Calculated properties

According to DFT-PBEsol, Ag2NiSn (P4/nmm, tetragonal) (+1% equibiaxial strain in (110)) has a density of states within about 0.2 eV of the Fermi level of 0.466 states/eV per atom and a mean in-plane stress, positive in tension of 1.286 GPa.